We ran HSE06 on MgCdHgS$_3$(010) in Imm2, no. 44 (6.2 Å film) and found that its electron affinity is 3.80 eV.
When BaSr$_2$Sc$_2$O$_6$(101) in I4/mmm, no. 139 (8.0 Å film) is calculated with HSE06, the electron affinity is 1.22 eV.
When GaPbIO$_6$(11$\bar{2}$0) in P312, no. 149 (5.2 Å film) is calculated with r2SCAN+rVV10, the electron affinity is 4.22 eV.
When the point defect Bi$_{\mathrm{Te}}^{0}$ (3-fold site) in a sheet of ordered BiSbSe$_{1.5}$Te$_{1.5}$ (20-atom cell) is calculated with HISS (remark: doubtful), the electron affinity is 4.95 eV.
We ran PBEsol on the (110) surface of SrCO3 in Ama2 (10.7 Å film) and found that its electron affinity is 1.29 eV.
When NaTlO$_2$(101) in I4$_1$/amd, no. 141 (12.8 Å film) is calculated with r²SCAN, the electron affinity is 3.63 eV.
We ran r²SCAN on the (100) surface of KP in P212121 (6.0 Å film) and found that its electron affinity is 1.62 eV.
We ran HSE12s on the (010) surface of CsSnF2Br in Cm (10.7 Å film) and found that its electron affinity is 2.12 eV.
When SrWO$_4$(110) in Cmc2$_1$, no. 36 (11.2 Å film) is calculated with PBEsol (remark: doubtful: the cells may differ in a second way, such as a distortion that only some of them made, so their differences needn't come from the stated change), the electron affinity is 2.80 eV.
We ran mTASK on Si(110) in C2/m, no. 12 (10.8 Å film, hydrogen-capped) and found that its electron affinity is 2.75 eV.
When Mg$_3$Bi$_2$(0001) in R$\bar{3}$c, no. 167 (14.3 Å film) is calculated with HSE06, the electron affinity is 4.54 eV.
We ran v2-sregTM on a freestanding sheet of PtSe$_2$ in R$\bar{3}$m, no. 166 (1 layer) and found that its electron affinity is 4.38 eV.
We ran HSE06 on the point defect I$_{\mathrm{Cl}}$ in a sheet of SbSeCl (1 in 12) (remark: doubtful) and found that its electron affinity is 4.37 eV.
When In$_2$MnZr$_2$S$_6$(010) in C2/m, no. 12 (10.9 Å film) is calculated with HISS (remark: not the ground state), the electron affinity is 4.11 eV.
We ran r²SCAN on Cd$_3$SnSe$_4$(100) in I$\bar{4}$2m, no. 121 (9.4 Å film) and found that its electron affinity is 5.25 eV.
We ran r²SCAN on the (100) surface of BaLaFeO4 in I4mm (7.5 Å film) and found that its electron affinity is 2.83 eV.
When CsScS$_2$(11$\bar{2}$0) in R3m, no. 160 (9.6 Å film) is calculated with HSE06, the electron affinity is 1.44 eV.
When Bi$_3$Te$_2$Se$_2$(110) in C2/m, no. 12 (8.3 Å film) is calculated with rVV10, the electron affinity is 4.33 eV.
We ran HISS on the (001) surface of Na5InS4 in P21/m (15.6 Å film) and found that its electron affinity is 1.52 eV.
We ran HSE06 on CaSn$_2$Te$_3$(11$\bar{2}$0) in P$\bar{3}$m1, no. 164 (6.7 Å film) and found that its electron affinity is 3.93 eV.
When PbSbO$_2$I(100) in Cmcm, no. 63 (5.7 Å film) is calculated with r²SCAN, the electron affinity is 4.49 eV.
When Cs$_2$PtF$_4$Cl$_2$(100) in I4/mmm, no. 139 (13.9 Å film) is calculated with LDA, the electron affinity is 4.79 eV.
When a freestanding sheet of TiSn$_3$S$_8$ in P2/m, no. 10 (2 layers) is calculated with rev-vdW-DF2, the electron affinity is 6.20 eV.
When the (11-20) surface of BaRhBiO6 in P312 (8.1 Å film) is calculated with LDA, the electron affinity is 6.00 eV.